Computed values

With DFT (r2SCAN), we obtain for Cu2Sc2Ge4O13 [P21/m] a u_rms(Cu) along a at 298 K of 0.105 angstrom, a √⟨u_b²⟩ of Cu at 298 K of 0.109 angstrom, a 298 K rms displacement ⟨u_c²⟩^(1/2) of copper atoms of 0.069 angstrom, a u_rms(Sc) along a at 298 K of 0.075 angstrom, a √⟨u_b²⟩ of Sc at 298 K of 0.071 angstrom and a 298 K rms displacement ⟨u_c²⟩^(1/2) of scandium atoms of 0.066 angstrom. Calculations on CrSi2-type tantalum digermanide with DFT (r2SCAN) yield a 298 K rms displacement ⟨u_c²⟩^(1/2) of tantalum atoms of 0.054 angstrom, a r.m.s. amplitude of thermal vibration of Ta transverse to the c-axis at T = 298 K of 0.056 angstrom, a 298 K rms displacement ⟨u_c²⟩^(1/2) of germanium atoms of 0.061 angstrom and a r.m.s. amplitude of thermal vibration of Ge transverse to the c-axis at T = 298 K of 0.068 angstrom. With DFT (r2SCAN), we obtain for Cu₂ZnSnSe₃S [P1] a u_rms(S) along a at 298 K of 0.100 angstrom, a √⟨u_b²⟩ of S at 298 K of 0.099 angstrom and a 298 K rms displacement ⟨u_c²⟩^(1/2) of sulfur atoms of 0.097 angstrom. Calculations on K₂La(NO₃)₅·2H₂O [Fdd2] with DFT (r2SCAN) yield a u_rms(K) along a at 298 K of 0.164 angstrom, a √⟨u_b²⟩ of K at 298 K of 0.160 angstrom, a 298 K rms displacement ⟨u_c²⟩^(1/2) of potassium atoms of 0.187 angstrom, a u_rms(La) along a at 298 K of 0.121 angstrom, a √⟨u_b²⟩ of La at 298 K of 0.118 angstrom and a 298 K rms displacement ⟨u_c²⟩^(1/2) of lanthanum atoms of 0.122 angstrom. With DFT (r2SCAN), we obtain for ferroelectric potassium dihydrogen phosphate a u_rms(P) along a at 298 K of 0.107 angstrom, a √⟨u_b²⟩ of P at 298 K of 0.110 angstrom, a 298 K rms displacement ⟨u_c²⟩^(1/2) of phosphorus atoms of 0.110 angstrom, a u_rms(O) along a at 298 K of 0.126 angstrom, a √⟨u_b²⟩ of O at 298 K of 0.128 angstrom and a 298 K rms displacement ⟨u_c²⟩^(1/2) of oxygen atoms of 0.138 angstrom. With r2SCAN+rVV10, we obtain for ordered Hg₀.₅Zn₀.₅Te [R3m] a 298 K rms displacement ⟨u_c²⟩^(1/2) of mercury atoms of 0.194 angstrom, a r.m.s. amplitude of thermal vibration of Hg transverse to the c-axis at T = 298 K of 0.207 angstrom, a 298 K rms displacement ⟨u_c²⟩^(1/2) of zinc atoms of 0.151 angstrom, a r.m.s. amplitude of thermal vibration of Zn transverse to the c-axis at T = 298 K of 0.143 angstrom, a 298 K rms displacement ⟨u_c²⟩^(1/2) of tellurium atoms of 0.141 angstrom and a r.m.s. amplitude of thermal vibration of Te transverse to the c-axis at T = 298 K of 0.146 angstrom. Calculations on SrAsO₃ [P1] with DFT (r2SCAN) yield a u_rms(Sr) along a at 298 K of 0.121 angstrom, a √⟨u_b²⟩ of Sr at 298 K of 0.120 angstrom, a 298 K rms displacement ⟨u_c²⟩^(1/2) of strontium atoms of 0.096 angstrom, a u_rms(As) along a at 298 K of 0.108 angstrom, a √⟨u_b²⟩ of As at 298 K of 0.102 angstrom and a 298 K rms displacement ⟨u_c²⟩^(1/2) of arsenic atoms of 0.101 angstrom. Calculations on Y₂P₄O₁₃ [C222₁] with DFT (r2SCAN) yield a u_rms(Y) along a at 298 K of 0.074 angstrom, a √⟨u_b²⟩ of Y at 298 K of 0.079 angstrom, a 298 K rms displacement ⟨u_c²⟩^(1/2) of yttrium atoms of 0.073 angstrom, a u_rms(P) along a at 298 K of 0.079 angstrom, a √⟨u_b²⟩ of P at 298 K of 0.081 angstrom and a 298 K rms displacement ⟨u_c²⟩^(1/2) of phosphorus atoms of 0.071 angstrom. With r2SCAN+rVV10, we obtain for BaGa₂SiSe₆ [P1] a u_rms(Si) along a at 298 K of 0.097 angstrom, a √⟨u_b²⟩ of Si at 298 K of 0.099 angstrom, a 298 K rms displacement ⟨u_c²⟩^(1/2) of silicon atoms of 0.105 angstrom, a u_rms(Se) along a at 298 K of 0.114 angstrom, a √⟨u_b²⟩ of Se at 298 K of 0.110 angstrom and a 298 K rms displacement ⟨u_c²⟩^(1/2) of selenium atoms of 0.111 angstrom. Calculations on the strontium manganese zirconium sulfide Sr₂MnZrS₅ [Cmc2₁] with DFT (r2SCAN) yield a u_rms(Zr) along a at 298 K of 0.093 angstrom, a √⟨u_b²⟩ of Zr at 298 K of 0.090 angstrom, a 298 K rms displacement ⟨u_c²⟩^(1/2) of zirconium atoms of 0.106 angstrom, a u_rms(S) along a at 298 K of 0.092 angstrom, a √⟨u_b²⟩ of S at 298 K of 0.098 angstrom and a 298 K rms displacement ⟨u_c²⟩^(1/2) of sulfur atoms of 0.104 angstrom. Calculations on LaNiTeO6 [C2] with r2SCAN+U yield a u_rms(Te) along a at 298 K of 0.059 angstrom, a √⟨u_b²⟩ of Te at 298 K of 0.058 angstrom, a 298 K rms displacement ⟨u_c²⟩^(1/2) of tellurium atoms of 0.067 angstrom, a u_rms(O) along a at 298 K of 0.086 angstrom, a √⟨u_b²⟩ of O at 298 K of 0.087 angstrom and a 298 K rms displacement ⟨u_c²⟩^(1/2) of oxygen atoms of 0.091 angstrom. Calculations on the copper indium aluminum selenide Cu₄In₃AlSe₈ [P1] with DFT (r2SCAN) yield a u_rms(Cu) along a at 298 K of 0.138 angstrom, a √⟨u_b²⟩ of Cu at 298 K of 0.135 angstrom, a 298 K rms displacement ⟨u_c²⟩^(1/2) of copper atoms of 0.137 angstrom, a u_rms(In) along a at 298 K of 0.112 angstrom, a √⟨u_b²⟩ of In at 298 K of 0.111 angstrom and a 298 K rms displacement ⟨u_c²⟩^(1/2) of indium atoms of 0.111 angstrom. Calculations on AgAlSiS₄ [I-4] with DFT (r2SCAN) yield a 298 K rms displacement ⟨u_c²⟩^(1/2) of sulfur atoms of 0.117 angstrom and a r.m.s. amplitude of thermal vibration of S transverse to the c-axis at T = 298 K of 0.105 angstrom. With r2SCAN+rVV10, we obtain for Ag₂CdSiTe₃Se [Cm] a u_rms(Si) along a at 298 K of 0.114 angstrom, a √⟨u_b²⟩ of Si at 298 K of 0.114 angstrom, a 298 K rms displacement ⟨u_c²⟩^(1/2) of silicon atoms of 0.114 angstrom, a u_rms(Te) along a at 298 K of 0.154 angstrom, a √⟨u_b²⟩ of Te at 298 K of 0.140 angstrom and a 298 K rms displacement ⟨u_c²⟩^(1/2) of tellurium atoms of 0.145 angstrom. Calculations on Y₃O₂(SeO₃)₂Cl [Pnma] with DFT (r2SCAN) yield a u_rms(Cl) along a at 298 K of 0.110 angstrom, a √⟨u_b²⟩ of Cl at 298 K of 0.106 angstrom, a 298 K rms displacement ⟨u_c²⟩^(1/2) of chlorine atoms of 0.105 angstrom, a u_rms(O) along a at 298 K of 0.105 angstrom, a √⟨u_b²⟩ of O at 298 K of 0.106 angstrom and a 298 K rms displacement ⟨u_c²⟩^(1/2) of oxygen atoms of 0.103 angstrom. With r2SCAN+rVV10, we obtain for Ag2CdSiTe3S [Cm] a u_rms(Si) along a at 298 K of 0.112 angstrom, a √⟨u_b²⟩ of Si at 298 K of 0.112 angstrom, a 298 K rms displacement ⟨u_c²⟩^(1/2) of silicon atoms of 0.111 angstrom, a u_rms(Te) along a at 298 K of 0.147 angstrom, a √⟨u_b²⟩ of Te at 298 K of 0.137 angstrom and a 298 K rms displacement ⟨u_c²⟩^(1/2) of tellurium atoms of 0.139 angstrom. Calculations on SrBi₂O₃(TeO₃) [R3] with DFT (r2SCAN) yield a 298 K rms displacement ⟨u_c²⟩^(1/2) of strontium atoms of 0.125 angstrom, a r.m.s. amplitude of thermal vibration of Sr transverse to the c-axis at T = 298 K of 0.103 angstrom, a 298 K rms displacement ⟨u_c²⟩^(1/2) of bismuth atoms of 0.111 angstrom, a r.m.s. amplitude of thermal vibration of Bi transverse to the c-axis at T = 298 K of 0.095 angstrom, a 298 K rms displacement ⟨u_c²⟩^(1/2) of tellurium atoms of 0.113 angstrom and a r.m.s. amplitude of thermal vibration of Te transverse to the c-axis at T = 298 K of 0.103 angstrom. With DFT (r2SCAN), we obtain for the strontium bismuth aluminum oxide SrBi₂Al₂O₇ [R32] a 298 K rms displacement ⟨u_c²⟩^(1/2) of strontium atoms of 0.094 angstrom, a r.m.s. amplitude of thermal vibration of Sr transverse to the c-axis at T = 298 K of 0.099 angstrom, a 298 K rms displacement ⟨u_c²⟩^(1/2) of bismuth atoms of 0.095 angstrom, a r.m.s. amplitude of thermal vibration of Bi transverse to the c-axis at T = 298 K of 0.098 angstrom, a 298 K rms displacement ⟨u_c²⟩^(1/2) of aluminum atoms of 0.101 angstrom and a r.m.s. amplitude of thermal vibration of Al transverse to the c-axis at T = 298 K of 0.086 angstrom. With DFT (r2SCAN), we obtain for the scandium titanium oxide Sc₄Ti₃O₁₂ [P1] a u_rms(Sc) along a at 298 K of 0.070 angstrom, a √⟨u_b²⟩ of Sc at 298 K of 0.067 angstrom, a 298 K rms displacement ⟨u_c²⟩^(1/2) of scandium atoms of 0.068 angstrom, a u_rms(Ti) along a at 298 K of 0.066 angstrom, a √⟨u_b²⟩ of Ti at 298 K of 0.073 angstrom and a 298 K rms displacement ⟨u_c²⟩^(1/2) of titanium atoms of 0.066 angstrom. With r2SCAN+rVV10, we obtain for Cd2Sn2Sb3P [C2] a u_rms(Sb) along a at 298 K of 0.124 angstrom, a √⟨u_b²⟩ of Sb at 298 K of 0.118 angstrom, a 298 K rms displacement ⟨u_c²⟩^(1/2) of antimony atoms of 0.118 angstrom, a u_rms(P) along a at 298 K of 0.109 angstrom, a √⟨u_b²⟩ of P at 298 K of 0.114 angstrom and a 298 K rms displacement ⟨u_c²⟩^(1/2) of phosphorus atoms of 0.115 angstrom. With r2SCAN+rVV10, we obtain for the magnesium manganese telluride Mg₃MnTe₄ [P-4m2] a 298 K rms displacement ⟨u_c²⟩^(1/2) of magnesium atoms of 0.152 angstrom, a r.m.s. amplitude of thermal vibration of Mg transverse to the c-axis at T = 298 K of 0.145 angstrom, a 298 K rms displacement ⟨u_c²⟩^(1/2) of manganese atoms of 0.148 angstrom, a r.m.s. amplitude of thermal vibration of Mn transverse to the c-axis at T = 298 K of 0.143 angstrom, a 298 K rms displacement ⟨u_c²⟩^(1/2) of tellurium atoms of 0.141 angstrom and a r.m.s. amplitude of thermal vibration of Te transverse to the c-axis at T = 298 K of 0.133 angstrom. With DFT (r2SCAN), we obtain for the lutetium silver selenide LuAgSe₂ [P2₁2₁2₁] a u_rms(Se) along a at 298 K of 0.098 angstrom, a √⟨u_b²⟩ of Se at 298 K of 0.102 angstrom and a 298 K rms displacement ⟨u_c²⟩^(1/2) of selenium atoms of 0.100 angstrom. Calculations on CrO3 [P21/c] with r2SCAN+rVV10 yield a u_rms(Cr) along a at 298 K of 0.150 angstrom, a √⟨u_b²⟩ of Cr at 298 K of 0.173 angstrom, a 298 K rms displacement ⟨u_c²⟩^(1/2) of chromium atoms of 0.146 angstrom, a u_rms(O) along a at 298 K of 0.181 angstrom, a √⟨u_b²⟩ of O at 298 K of 0.209 angstrom and a 298 K rms displacement ⟨u_c²⟩^(1/2) of oxygen atoms of 0.174 angstrom. With r2SCAN+rVV10, we obtain for Nd₂(C₃H₂O₆)₃·6H₂O [R32] a 298 K rms displacement ⟨u_c²⟩^(1/2) of neodymium atoms of 0.088 angstrom, a r.m.s. amplitude of thermal vibration of Nd transverse to the c-axis at T = 298 K of 0.091 angstrom, a 298 K rms displacement ⟨u_c²⟩^(1/2) of hydrogen atoms of 0.185 angstrom, a r.m.s. amplitude of thermal vibration of H transverse to the c-axis at T = 298 K of 0.186 angstrom, a 298 K rms displacement ⟨u_c²⟩^(1/2) of carbon atoms of 0.107 angstrom and a r.m.s. amplitude of thermal vibration of C transverse to the c-axis at T = 298 K of 0.108 angstrom. With DFT (r2SCAN), we obtain for the calcium titanium oxide CaTi₄O₉ [P4/n] a 298 K rms displacement ⟨u_c²⟩^(1/2) of calcium atoms of 0.093 angstrom, a r.m.s. amplitude of thermal vibration of Ca transverse to the c-axis at T = 298 K of 0.082 angstrom, a 298 K rms displacement ⟨u_c²⟩^(1/2) of titanium atoms of 0.092 angstrom, a r.m.s. amplitude of thermal vibration of Ti transverse to the c-axis at T = 298 K of 0.064 angstrom, a 298 K rms displacement ⟨u_c²⟩^(1/2) of oxygen atoms of 0.101 angstrom and a r.m.s. amplitude of thermal vibration of O transverse to the c-axis at T = 298 K of 0.089 angstrom. Calculations on Ag₂HgGeSeS₃ [Cm] with DFT (r2SCAN) yield a u_rms(Ge) along a at 298 K of 0.106 angstrom, a √⟨u_b²⟩ of Ge at 298 K of 0.106 angstrom, a 298 K rms displacement ⟨u_c²⟩^(1/2) of germanium atoms of 0.110 angstrom, a u_rms(Se) along a at 298 K of 0.122 angstrom, a √⟨u_b²⟩ of Se at 298 K of 0.203 angstrom and a 298 K rms displacement ⟨u_c²⟩^(1/2) of selenium atoms of 0.140 angstrom. Calculations on Cd₂Ge₂AsP₃ [C2] with DFT (r2SCAN) yield a u_rms(Cd) along a at 298 K of 0.119 angstrom, a √⟨u_b²⟩ of Cd at 298 K of 0.113 angstrom, a 298 K rms displacement ⟨u_c²⟩^(1/2) of cadmium atoms of 0.112 angstrom, a u_rms(Ge) along a at 298 K of 0.086 angstrom, a √⟨u_b²⟩ of Ge at 298 K of 0.089 angstrom and a 298 K rms displacement ⟨u_c²⟩^(1/2) of germanium atoms of 0.088 angstrom. With DFT (r2SCAN), we obtain for ε-vanadyl phosphate [Cc] a u_rms(O) along a at 298 K of 0.097 angstrom, a √⟨u_b²⟩ of O at 298 K of 0.092 angstrom and a 298 K rms displacement ⟨u_c²⟩^(1/2) of oxygen atoms of 0.097 angstrom. With r2SCAN+rVV10, we obtain for Cu₂CdSnTe₂Se₂ [Fmm2] a u_rms(Se) along a at 298 K of 0.112 angstrom, a √⟨u_b²⟩ of Se at 298 K of 0.118 angstrom and a 298 K rms displacement ⟨u_c²⟩^(1/2) of selenium atoms of 0.113 angstrom. With r2SCAN+U, we obtain for the nickel iron tantalum oxide NiFeTa₄O₁₂ [Cmmm] a u_rms(Ni) along a at 298 K of 0.071 angstrom, a √⟨u_b²⟩ of Ni at 298 K of 0.071 angstrom, a 298 K rms displacement ⟨u_c²⟩^(1/2) of nickel atoms of 0.063 angstrom, a u_rms(Fe) along a at 298 K of 0.074 angstrom, a √⟨u_b²⟩ of Fe at 298 K of 0.076 angstrom and a 298 K rms displacement ⟨u_c²⟩^(1/2) of iron atoms of 0.067 angstrom. With DFT (r2SCAN), we obtain for Cd2Si2AsP3 [C2] a u_rms(Cd) along a at 298 K of 0.116 angstrom, a √⟨u_b²⟩ of Cd at 298 K of 0.108 angstrom, a 298 K rms displacement ⟨u_c²⟩^(1/2) of cadmium atoms of 0.107 angstrom, a u_rms(Si) along a at 298 K of 0.081 angstrom, a √⟨u_b²⟩ of Si at 298 K of 0.083 angstrom and a 298 K rms displacement ⟨u_c²⟩^(1/2) of silicon atoms of 0.083 angstrom. With r2SCAN+rVV10, we obtain for tin(II) thiocyanate (Sn(SCN)₂) [P-1] a u_rms(N) along a at 298 K of 0.225 angstrom, a √⟨u_b²⟩ of N at 298 K of 0.162 angstrom, a 298 K rms displacement ⟨u_c²⟩^(1/2) of nitrogen atoms of 0.202 angstrom, a u_rms(S) along a at 298 K of 0.200 angstrom, a √⟨u_b²⟩ of S at 298 K of 0.160 angstrom and a 298 K rms displacement ⟨u_c²⟩^(1/2) of sulfur atoms of 0.181 angstrom.